Calculated properties

aqueous-phase SnF₃-OSi(OH)₃, reactant, before attack at the bond written as a dash by ωB97M-V/SMD//B3LYP-D4 => Sn(central)–O(leaving) Wiberg index 0.73, q_IAO(central Sn) 2.27 e, IAO partial charge of the leaving oxygen atom -1.01 e, E(HOMO) -11.766 eV, E(LUMO) (may correspond to a diffuse state) -1.070 eV
second intermediate in the cleavage of the Sn–O bond of the SnO₂ cluster model Sn(OH)F₂-OSn(OH)₃ by HF₂⁻ in aqueous solution, 3 further explicit waters, etchant at 1 mol/L, a path on which the metal first binds the new group; at this point: with the bond whole and a new group other than water on the metal by ωB97M-V/SMD//B3LYP-D4 => Sn(central)–O(leaving) Wiberg index 0.41, q_IAO(central Sn) 2.10 e, IAO partial charge of the leaving oxygen atom -0.86 e